Relaxed structures from a DFT study of a Si dangling bond (backed by three O) near the interface of SiO2 on Si(001)

They can include metastable forms and reference structures, such as a clean host or a free molecule. Learned potentials proposed many of the starting structures, and made any amorphous part.

A reaction's end (H6O86Si166), relaxed in r2SCAN:
258
Lattice="12.1738 0 0 0 12.1738 0 -0.3008 0.1299 29.8115" pbc="T T T"
O 0.977 8.314 0.01
O 5.981 6.056 0.105
Si 9.376 11.237 0.111
O 3.816 1.378 0.213
Si 2.469 8.941 0.415
Si 2.269 0.906 0.545
O 10.432 10.073 0.475
Si 4.492 5.536 0.638
Si 11.742 7.662 0.644
Si 7.128 10.557 0.627
Si 5.297 1.909 0.698
Si 11.916 3.902 0.731
Si 7.468 6.601 0.68
Si 9.57 3.268 0.897
O 9.896 0.286 1.022
Si 2.333 10.972 1.692
Si 3.529 7.329 1.824
Si 6.124 0.07 1.923
Si 1.126 2.427 1.945
Si 7.213 8.58 1.931
Si 10.918 9.423 1.925
Si 8.423 4.951 2.04
Si 12.115 5.855 1.993
Si 4.833 3.725 2.071
Si 9.675 1.382 2.222
Si 5.334 8.005 3.24
Si 0.521 10.414 3.167
Si 4.185 11.556 3.15
Si 2.927 3.136 3.314
Si 1.777 6.636 3.264
Si 9.047 9.091 3.33
Si 7.812 0.686 3.433
Si 6.651 4.278 3.414
Si 10.256 5.55 3.389
Si 11.593 1.781 3.45
Si 1.133 8.548 4.543
Si 3.554 1.219 4.562
Si 6.001 6.178 4.641
Si 4.761 9.801 4.63
Si 10.884 3.677 4.695
Si 2.376 4.914 4.724
Si 8.45 10.961 4.669
Si -0.039 12.11 4.725
Si 7.213 2.478 4.79
Si 9.66 7.343 4.758
Si 1.788 0.612 6.019
Si 5.338 1.837 6.022
Si 0.528 4.309 6.046
Si 4.21 5.532 6.04
Si 11.529 7.974 6.017
Si 2.937 9.159 5.972
Si 6.602 10.372 6.011
Si 10.267 11.562 6.046
Si 9.071 3.076 6.079
Si 7.808 6.74 6.058
Si 9.676 1.235 7.399
Si 1.15 2.46 7.368
Si 4.784 3.682 7.383
Si 8.435 4.909 7.412
Si -0.067 6.14 7.388
Si 3.573 7.359 7.376
Si 7.212 8.565 7.408
Si 10.886 9.762 7.415
Si 2.366 10.97 7.38
Si 5.992 12.199 7.379
Si 7.827 0.649 8.733
Si 11.5 1.869 8.743
Si 2.961 3.089 8.739
Si 10.275 5.533 8.745
Si 1.757 6.735 8.745
Si 4.177 11.582 8.748
Si 6.606 4.283 8.759
Si 5.393 7.95 8.764
Si 9.049 9.156 8.769
Si 0.536 10.403 8.754
Si -0.069 0.064 10.113
Si 3.567 1.258 10.09
Si 7.239 2.471 10.114
Si 10.903 3.708 10.104
Si 2.376 4.912 10.111
Si 5.99 6.108 10.129
Si 9.644 7.318 10.13
Si 1.127 8.559 10.089
Si 4.791 9.776 10.116
Si 8.44 11.009 10.097
Si 5.394 1.863 11.444
Si 2.951 9.149 11.439
Si 1.749 0.678 11.478
Si 9.069 3.12 11.465
Si 0.568 4.299 11.473
Si 4.172 5.515 11.517
Si 7.819 6.699 11.5
Si 11.483 7.942 11.455
Si 6.616 10.412 11.46
Si 10.263 11.642 11.451
Si 6.003 0.068 12.824
Si 9.691 1.314 12.819
Si 4.811 3.661 12.844
Si -0.027 6.127 12.816
Si 7.195 8.567 12.786
Si 10.832 9.783 12.764
Si 2.335 10.975 12.76
Si 1.186 2.504 12.886
Si 8.45 4.889 12.908
Si 3.534 7.366 12.858
Si 8.993 9.22 14.123
Si 0.5 10.344 14.082
Si 4.143 11.566 14.119
Si 7.838 0.772 14.155
Si 11.502 1.925 14.217
Si 10.353 5.541 14.182
Si 5.381 7.997 14.163
Si 3.045 3.047 14.275
Si 6.585 4.257 14.268
Si 1.74 6.726 14.265
Si 9.721 7.427 15.444
Si 8.374 11.093 15.437
Si -0.095 12.165 15.419
Si 5.978 6.184 15.492
Si 4.783 9.803 15.545
Si 3.593 1.132 15.592
Si 10.921 3.746 15.629
Si 2.503 4.914 15.615
Si 1.045 8.585 15.571
Si 7.172 2.434 15.729
Si 7.939 6.622 16.66
Si 10.282 11.465 16.729
Si 1.791 0.137 16.791
Si 2.843 9.379 16.819
Si 6.444 10.961 16.777
Si 5.548 1.105 16.947
Si 8.901 3.592 16.897
Si 0.664 4.363 16.929
Si 11.245 8.488 16.905
Si 4.307 5.602 17.023
O 8.303 5.101 17.153
O 10.726 9.985 17.271
O 2.416 10.881 17.36
O 0.393 5.82 17.607
H 4.802 4.374 17.717
H 10.041 0.188 17.89
O 7.826 7.666 17.908
O 1.286 0.797 18.191
O 0.969 3.376 18.194
O 3.056 8.446 18.158
O 6.875 10.2 18.183
O 9.258 3.136 18.431
O 11.338 7.875 18.415
Si 4.126 7.32 18.671
Si 7.007 8.711 18.823
H 3.595 11.51 18.84
Si 11.726 6.381 18.869
Si 1.562 2.137 19.04
O 10.394 5.497 19.042
O 5.512 8.121 18.963
Si 4.537 1.38 19.098
O 3.176 2.293 19.189
O 4.111 11.989 19.513
Si 9.675 4.172 19.62
O 3.717 6.687 20.115
O 5.56 1.946 20.198
O 0.469 6.397 20.18
O 7.812 8.833 20.213
O 0.777 1.995 20.446
O 8.383 4.646 20.437
O 10.749 3.427 20.532
O 6.056 5.755 20.808
O 10.582 0.873 21.127
O 7.986 1.456 21.066
O 8.718 11.137 21.147
Si 11.53 2.196 21.194
Si 4.675 6.384 21.398
Si 2.916 11.155 21.425
Si 6.519 1.966 21.5
Si 7.23 4.908 21.515
Si 9.105 0.44 21.648
H 1.751 8.834 21.563
Si 8.1 9.697 21.551
Si 0.548 6.936 21.699
O 4.151 10.181 21.911
O 6.652 3.485 22.038
O 11.29 7.615 22.029
O 1.769 7.954 21.963
O 3.286 0.396 22.184
O 5.044 7.723 22.213
O 4.002 5.251 22.335
O 6.703 9.826 22.337
O 9.175 9.011 22.525
O 5.858 1.03 22.649
O 0.787 5.642 22.636
O 11.78 2.62 22.735
Si 5.223 9.265 22.666
O 7.745 5.768 22.79
Si 4.321 1.112 23.189
O 3.928 2.675 23.154
O 9.964 4.532 23.209
Si 10.372 8.201 23.212
O 9.027 0.554 23.263
Si 3.892 4.218 23.574
Si 11.007 3.486 23.866
Si 8.942 5.606 23.863
O 9.721 7 24.09
Si 1.093 5.277 24.174
O 11.283 9.101 24.215
O 2.467 4.463 24.288
O 5.031 9.396 24.277
O 11.29 0.198 24.462
Si 9.849 0.917 24.596
O 4.233 0.421 24.663
O -0.083 4.308 24.74
O 5.059 4.484 24.675
O 10.12 2.498 24.783
O 1.168 6.639 25.023
O 1.695 11.949 24.956
O 4.803 7.013 25.172
O 8.396 5.079 25.28
Si 5.457 8.45 25.514
Si 0.219 12.116 25.602
O 7.083 8.416 25.663
Si 3.09 12.236 25.749
Si 11.187 9.331 25.827
O 9.053 0.418 25.888
Si 4.95 5.568 25.872
O 9.598 9.382 26.103
O -0.238 10.705 26.291
Si 1.136 7.338 26.476
O 2.278 8.484 26.519
O 0.315 1.273 26.565
O 11.878 8.092 26.628
Si 8.091 9.228 26.645
O 2.909 1.348 26.729
O 3.334 10.96 26.706
Si 7.758 5.043 26.755
O 3.681 5.18 26.773
O 6.28 5.692 26.771
O 7.466 10.715 26.819
O 4.837 8.92 26.941
O 7.485 3.516 27.19
Si 8.278 12.067 27.182
Si 3.338 9.447 27.268
Si 1.558 1.883 27.457
O 1.749 3.503 27.627
O 1.391 6.164 27.584
O 7.266 1.001 27.764
Si 2.478 4.96 27.816
O 8.734 5.858 27.767
O 8.198 8.467 28.065
Si 7.29 2.483 28.407
O 9.333 11.715 28.358
Si 8.751 7.127 28.808
O 1.273 1.167 28.886
O 3.016 9.387 28.855
H -0.159 4.279 29.134
O 5.894 2.594 29.238
H 6.04 10.474 29.196
O 3.16 5.129 29.281
O 10.283 7.389 29.336
O 8.561 2.759 29.361

A reaction's end (H6O86Si166), relaxed in r2SCAN:
258
Lattice="12.1738 0 0 0 12.1738 0 -0.3008 0.1299 29.8115" pbc="T T T"
O 0.977 8.325 0.008
O 5.982 6.064 0.107
Si 9.368 11.245 0.111
O 3.823 1.389 0.207
Si 2.468 8.954 0.418
Si 2.275 0.915 0.538
O 10.429 10.085 0.476
Si 4.492 5.546 0.641
Si 11.741 7.673 0.643
Si 7.124 10.562 0.631
Si 5.302 1.923 0.692
Si 11.915 3.91 0.734
Si 7.467 6.604 0.69
Si 9.57 3.279 0.9
O 9.887 0.3 1.014
Si 2.332 10.983 1.694
Si 3.527 7.337 1.826
Si 6.124 0.081 1.922
Si 1.126 2.431 1.942
Si 7.211 8.586 1.937
Si 10.916 9.433 1.924
Si 8.421 4.955 2.048
Si 12.113 5.865 1.993
Si 4.831 3.732 2.072
Si 9.673 1.389 2.222
Si 5.332 8.009 3.244
Si 0.52 10.42 3.169
Si 4.185 11.563 3.151
Si 2.926 3.139 3.314
Si 1.775 6.641 3.265
Si 9.048 9.095 3.332
Si 7.812 0.689 3.435
Si 11.593 1.783 3.448
Si 6.648 4.28 3.419
Si 10.256 5.555 3.393
Si 1.131 8.552 4.545
Si 3.552 1.222 4.566
Si 5.999 6.18 4.646
Si 4.759 9.805 4.632
Si 10.884 3.678 4.696
Si 2.372 4.916 4.724
Si 8.448 10.963 4.672
Si -0.042 12.113 4.727
Si 7.211 2.479 4.794
Si 9.659 7.346 4.763
Si 1.786 0.613 6.021
Si 5.336 1.837 6.026
Si 0.527 4.309 6.049
Si 4.207 5.531 6.042
Si 11.528 7.975 6.022
Si 2.935 9.161 5.975
Si 6.601 10.371 6.015
Si 10.266 11.562 6.05
Si 9.071 3.075 6.082
Si 7.806 6.74 6.062
Si 9.673 1.233 7.403
Si 1.147 2.459 7.372
Si 4.781 3.68 7.386
Si 8.433 4.907 7.415
Si -0.069 6.14 7.393
Si 3.57 7.359 7.379
Si 7.209 8.564 7.413
Si 10.884 9.761 7.42
Si 2.362 10.97 7.384
Si 5.989 12.197 7.383
Si 7.825 0.644 8.737
Si 11.498 1.864 8.747
Si 2.959 3.085 8.743
Si 1.756 6.734 8.75
Si 6.603 4.279 8.761
Si 10.273 5.529 8.751
Si 5.39 7.946 8.769
Si 9.047 9.151 8.774
Si 0.534 10.401 8.761
Si 4.174 11.579 8.751
Si -0.072 0.061 10.121
Si 3.563 1.253 10.095
Si 7.234 2.466 10.116
Si 10.9 3.701 10.109
Si 2.375 4.908 10.114
Si 5.987 6.102 10.134
Si 9.639 7.313 10.139
Si 1.125 8.556 10.096
Si 4.786 9.772 10.12
Si 8.438 11.004 10.104
Si 5.391 1.855 11.449
Si 2.948 9.147 11.447
Si 1.748 0.67 11.487
Si 9.063 3.113 11.467
Si 0.569 4.288 11.475
Si 4.17 5.507 11.524
Si 7.814 6.691 11.51
Si 11.48 7.936 11.462
Si 6.611 10.404 11.463
Si 10.261 11.636 11.46
Si 5.997 0.058 12.827
Si 9.681 1.309 12.823
Si -0.03 6.113 12.815
Si 7.185 8.56 12.793
Si 10.832 9.777 12.774
Si 2.333 10.97 12.775
Si 1.188 2.496 12.895
Si 4.806 3.65 12.852
Si 8.443 4.876 12.917
Si 3.531 7.359 12.862
Si 8.986 9.212 14.124
Si 0.499 10.336 14.098
Si 4.144 11.563 14.135
Si 7.828 0.761 14.159
Si 11.497 1.919 14.213
Si 10.353 5.526 14.183
Si 5.371 7.995 14.176
Si 3.051 3.026 14.293
Si 6.578 4.237 14.28
Si 1.736 6.712 14.262
Si 9.718 7.414 15.436
Si 8.366 11.084 15.441
Si -0.097 12.171 15.42
Si 5.976 6.176 15.494
Si 3.6 1.115 15.627
Si 10.921 3.732 15.636
Si 2.506 4.905 15.614
Si 1.049 8.561 15.575
Si 4.774 9.8 15.566
Si 7.148 2.403 15.746
Si 7.945 6.596 16.654
Si 10.279 11.462 16.722
Si 1.78 0.131 16.804
Si 2.827 9.377 16.837
Si 6.442 10.95 16.792
Si 8.889 3.56 16.884
Si 0.67 4.361 16.931
Si 11.239 8.482 16.891
Si 5.539 1.076 17.011
Si 4.312 5.585 17.029
O 8.288 5.069 17.139
O 10.724 9.979 17.257
O 2.312 10.846 17.329
O 0.398 5.829 17.593
H 4.806 4.365 17.735
H 10.034 0.176 17.891
O 7.848 7.631 17.913
O 1.268 0.832 18.179
O 0.995 3.411 18.22
O 3.073 8.438 18.176
O 6.901 10.175 18.183
O 9.237 3.096 18.421
O 11.308 7.864 18.405
Si 4.157 7.323 18.66
Si 11.687 6.365 18.833
Si 7.041 8.69 18.818
Si 1.58 2.151 19.042
O 10.367 5.461 18.965
O 5.548 8.095 18.984
Si 4.585 1.399 19.203
O 3.191 2.291 19.212
Si 9.676 4.142 19.587
O 4.233 12.099 19.791
O 5.614 2.185 20.187
O 0.371 6.351 20.185
O 3.733 6.746 20.154
O 7.855 8.814 20.208
O 8.409 4.633 20.433
O 0.795 2.009 20.455
O 10.768 3.426 20.501
O 6.072 5.684 20.771
Si 2.971 11.604 20.827
H 2.412 7.703 20.962
O 10.587 0.883 21.135
O 7.99 1.468 21.055
Si 11.54 2.204 21.189
O 8.711 11.148 21.151
Si 4.723 6.314 21.393
Si 6.541 2.028 21.503
Si 7.277 4.907 21.522
Si 8.071 9.716 21.531
Si 9.104 0.456 21.645
Si 0.504 6.992 21.656
O 1.798 7.986 21.663
O 3.952 9.88 21.881
O 11.334 7.798 22.031
H 3.121 9.373 21.974
O 6.745 3.507 22.137
O 3.312 0.355 22.165
O 6.595 9.877 22.194
O 3.985 5.197 22.285
O 5.127 7.604 22.277
O 5.85 1.062 22.611
O 9.086 9.03 22.578
O 11.774 2.65 22.729
O 0.705 5.743 22.659
O 7.774 5.845 22.75
Si 5.225 9.172 22.656
Si 4.313 1.101 23.161
O 3.888 2.66 23.169
O 9.941 4.542 23.195
Si 10.356 8.276 23.22
O 9.019 0.563 23.261
Si 3.854 4.204 23.561
Si 8.95 5.646 23.845
Si 10.99 3.505 23.858
O 9.774 7.016 24.062
O 2.422 4.496 24.238
Si 1.052 5.323 24.173
O 11.243 9.177 24.239
O 5.079 9.383 24.255
O 11.283 0.219 24.465
O 4.232 0.414 24.64
Si 9.84 0.931 24.594
O -0.116 4.346 24.737
O 5.018 4.504 24.654
O 10.106 2.515 24.775
O 1.17 6.671 25.038
O 1.684 11.962 24.961
O 4.789 7.031 25.181
O 8.377 5.136 25.258
Si 5.465 8.455 25.528
Si 0.212 12.144 25.608
O 7.088 8.416 25.69
Si 3.087 12.256 25.733
O 9.044 0.428 25.884
Si 4.925 5.576 25.862
Si 11.173 9.372 25.856
O 9.588 9.396 26.148
O -0.253 10.745 26.319
Si 1.132 7.368 26.493
O 2.278 8.51 26.525
O 0.31 1.306 26.561
O 11.876 8.126 26.635
O 2.908 1.377 26.705
Si 7.749 5.071 26.739
Si 8.078 9.247 26.678
O 3.333 10.988 26.705
O 3.651 5.193 26.756
O 6.256 5.686 26.759
O 7.448 10.734 26.82
O 4.835 8.952 26.936
O 7.503 3.539 27.179
Si 8.268 12.084 27.181
Si 3.336 9.478 27.273
Si 1.561 1.902 27.45
O 1.739 3.522 27.63
O 1.382 6.19 27.598
O 8.716 5.9 27.747
O 7.264 1.027 27.757
Si 2.466 4.979 27.82
O 8.174 8.498 28.103
Si 7.295 2.51 28.4
O 9.32 11.722 28.355
Si 8.742 7.146 28.818
O 1.286 1.173 28.874
O 3.017 9.409 28.858
H -0.164 4.287 29.136
O 5.898 2.618 29.232
H 6.034 10.479 29.2
O 3.165 5.144 29.275
O 10.28 7.403 29.332
O 8.565 2.781 29.356

A reaction's end (H6O86Si166), relaxed in r2SCAN:
258
Lattice="12.1738 0 0 0 12.1738 0 -0.3008 0.1299 29.8115" pbc="T T T"
O 0.974 8.327 0.001
O 5.979 6.07 0.102
Si 9.366 11.25 0.11
O 3.817 1.388 0.212
Si 2.469 8.95 0.404
Si 2.267 0.924 0.54
O 10.424 10.09 0.477
Si 4.49 5.552 0.638
Si 11.734 7.678 0.631
Si 7.121 10.566 0.628
Si 5.296 1.922 0.699
Si 11.915 3.909 0.731
Si 7.467 6.617 0.672
Si 9.566 3.284 0.892
O 9.884 0.306 1.011
Si 2.329 10.982 1.681
Si 3.525 7.34 1.824
Si 6.12 0.079 1.924
Si 1.121 2.434 1.949
Si 7.21 8.589 1.932
Si 10.914 9.432 1.922
Si 8.42 4.966 2.035
Si 12.108 5.869 1.983
Si 4.827 3.737 2.071
Si 9.667 1.395 2.218
Si 4.179 11.561 3.147
Si 5.331 8.01 3.241
Si 0.52 10.418 3.164
Si 2.924 3.141 3.316
Si 1.77 6.641 3.26
Si 9.046 9.094 3.33
Si 7.81 0.689 3.434
Si 11.587 1.783 3.449
Si 6.649 4.285 3.411
Si 10.254 5.555 3.387
Si 1.129 8.55 4.544
Si 3.55 1.221 4.564
Si 5.997 6.18 4.644
Si 4.756 9.805 4.63
Si 10.881 3.679 4.694
Si 2.369 4.918 4.724
Si 8.447 10.962 4.67
Si -0.044 12.11 4.723
Si 7.209 2.482 4.789
Si 9.656 7.344 4.76
Si 1.784 0.61 6.02
Si 5.335 1.835 6.023
Si 0.524 4.307 6.049
Si 4.205 5.53 6.041
Si 11.526 7.972 6.021
Si 2.934 9.157 5.974
Si 6.599 10.37 6.013
Si 10.265 11.558 6.048
Si 9.068 3.073 6.08
Si 7.805 6.737 6.061
Si 9.672 1.23 7.4
Si 1.145 2.456 7.371
Si 4.779 3.677 7.384
Si 8.431 4.904 7.415
Si -0.071 6.136 7.394
Si 3.569 7.355 7.381
Si 7.207 8.56 7.412
Si 10.882 9.757 7.421
Si 2.36 10.966 7.383
Si 5.988 12.195 7.381
Si 7.825 0.639 8.737
Si 11.496 1.858 8.747
Si 2.958 3.079 8.743
Si 6.602 4.273 8.761
Si 10.272 5.523 8.752
Si 1.755 6.727 8.751
Si 5.39 7.94 8.77
Si 9.045 9.146 8.775
Si 0.533 10.395 8.761
Si 4.174 11.574 8.751
Si -0.074 0.054 10.121
Si 3.563 1.247 10.096
Si 7.234 2.459 10.117
Si 10.898 3.694 10.11
Si 2.373 4.9 10.116
Si 5.988 6.094 10.136
Si 9.638 7.306 10.139
Si 1.124 8.549 10.097
Si 4.786 9.766 10.121
Si 8.436 10.998 10.105
Si 2.949 9.138 11.449
Si 1.747 0.661 11.487
Si 5.392 1.846 11.451
Si 9.063 3.104 11.471
Si 0.568 4.278 11.477
Si 4.17 5.496 11.525
Si 7.815 6.679 11.513
Si 11.479 7.927 11.463
Si 6.611 10.396 11.467
Si 10.259 11.627 11.461
Si 9.68 1.298 12.827
Si -0.033 6.102 12.817
Si 7.188 8.549 12.795
Si 10.832 9.767 12.774
Si 2.333 10.962 12.775
Si 5.995 12.224 12.834
Si 1.187 2.484 12.897
Si 4.808 3.639 12.855
Si 8.446 4.865 12.924
Si 3.532 7.348 12.861
Si 8.99 9.197 14.128
Si 0.5 10.325 14.097
Si 4.141 11.552 14.14
Si 7.829 0.748 14.167
Si 11.496 1.903 14.218
Si 10.356 5.512 14.194
Si 5.373 7.979 14.175
Si 3.051 3.012 14.294
Si 6.579 4.226 14.287
Si 1.737 6.697 14.259
Si 9.721 7.402 15.446
Si 8.369 11.066 15.444
Si -0.1 12.154 15.427
Si 5.977 6.164 15.501
Si 3.591 1.102 15.637
Si 10.925 3.712 15.646
Si 2.506 4.891 15.611
Si 1.051 8.547 15.569
Si 4.774 9.783 15.562
Si 7.152 2.392 15.757
Si 7.944 6.591 16.664
Si 10.279 11.441 16.731
Si 1.774 0.106 16.818
Si 2.83 9.355 16.832
Si 6.443 10.927 16.789
Si 8.892 3.553 16.899
Si 0.684 4.324 16.937
Si 11.25 8.464 16.899
Si 5.54 1.049 17.008
Si 4.306 5.573 17.029
O 8.293 5.064 17.145
O 10.732 9.96 17.268
O 2.322 10.824 17.336
O 0.404 5.785 17.604
H 4.797 4.349 17.732
H 10.034 0.155 17.898
O 7.847 7.623 17.925
O 1.26 0.769 18.214
O 1.042 3.357 18.207
O 3.065 8.426 18.177
O 6.891 10.161 18.186
O 9.238 3.102 18.438
O 11.349 7.847 18.409
Si 4.142 7.303 18.666
Si 11.715 6.345 18.849
Si 7.029 8.677 18.828
O 10.376 5.469 18.993
O 5.535 8.08 18.975
Si 1.586 2.097 19.058
Si 4.611 1.35 19.209
O 3.198 2.191 19.247
Si 9.674 4.15 19.605
O 4.337 12.023 19.808
O 3.713 6.719 20.145
O 5.623 2.144 20.199
O 0.427 6.325 20.181
O 7.832 8.814 20.22
O 8.402 4.642 20.443
O 0.793 1.984 20.466
O 10.767 3.422 20.509
H 2.139 11.009 20.583
O 6.067 5.72 20.801
O 10.594 0.875 21.142
O 8.005 1.477 21.074
H 2.411 7.959 21.105
O 8.718 11.149 21.124
Si 3.467 11.393 21.052
Si 11.54 2.2 21.196
Si 4.704 6.359 21.4
Si 6.556 2.034 21.516
Si 7.269 4.928 21.533
Si 8.125 9.703 21.54
Si 9.111 0.445 21.648
Si 0.543 6.933 21.67
O 4.212 10.1 21.681
O 1.724 8.027 21.778
O 6.731 3.52 22.132
O 11.322 7.642 22.057
O 3.35 0.355 22.204
O 5.07 7.704 22.206
O 4.001 5.246 22.334
O 6.726 9.83 22.33
O 9.203 9.039 22.522
O 5.867 1.073 22.636
O 0.779 5.663 22.645
Si 5.239 9.264 22.594
O 11.777 2.649 22.733
O 7.776 5.847 22.768
Si 4.341 1.135 23.208
O 3.905 2.685 23.169
O 9.967 4.573 23.203
Si 10.397 8.235 23.226
O 9.023 0.535 23.264
Si 3.876 4.23 23.588
Si 10.996 3.512 23.859
Si 8.954 5.653 23.862
O 9.741 7.039 24.11
Si 1.075 5.3 24.183
O 11.295 9.147 24.226
O 4.979 9.432 24.193
O 2.454 4.491 24.297
O 11.293 0.237 24.46
Si 9.843 0.934 24.59
O 4.248 0.45 24.68
O -0.097 4.324 24.747
O 5.044 4.509 24.683
O 10.089 2.522 24.755
O 1.142 6.664 25.03
O 1.697 11.995 24.959
O 4.805 7.051 25.128
O 8.384 5.111 25.265
Si 5.434 8.505 25.448
O 7.061 8.491 25.598
Si 0.22 12.159 25.604
Si 11.181 9.379 25.835
Si 3.087 12.276 25.756
O 9.056 0.44 25.89
Si 4.944 5.62 25.859
O 9.587 9.428 26.092
O -0.243 10.752 26.3
Si 1.118 7.375 26.479
O 2.261 8.521 26.5
O 0.314 1.32 26.562
O 11.864 8.135 26.638
Si 8.071 9.261 26.614
O 2.911 1.395 26.727
Si 7.747 5.072 26.742
O 3.311 11.004 26.724
O 3.673 5.256 26.767
O 6.279 5.745 26.752
O 7.451 10.747 26.814
O 4.82 8.972 26.877
O 7.455 3.55 27.182
Si 8.273 12.091 27.18
Si 3.325 9.479 27.252
Si 1.558 1.928 27.453
O 1.75 3.549 27.613
O 1.381 6.208 27.592
O 7.266 1.031 27.756
Si 2.475 5.007 27.812
O 8.733 5.871 27.757
O 8.17 8.467 28.017
Si 7.284 2.513 28.401
O 9.323 11.727 28.356
Si 8.74 7.149 28.788
O 3.022 9.384 28.842
O 1.274 1.21 28.881
H -0.159 4.278 29.133
O 5.893 2.611 29.241
H 6.033 10.48 29.197
O 8.562 2.793 29.345
O 3.159 5.154 29.276
O 10.27 7.421 29.32
